Simulation summary

| compound | symmetry | system | theory | energy of formation [eV/atom] |
|---|---|---|---|---|
| InFeZnO4 | R3m | - | r2SCAN+U | -1.78 |
| GeW2O7 | P-1 | - | DFT-r2SCAN | -2.09 |
| AuBS2 | Cc | - | DFT-r2SCAN | -0.16 |
| NbLaRa2O6 | C2/m | without spin polarization | DFT-HSE06 | -3.04 |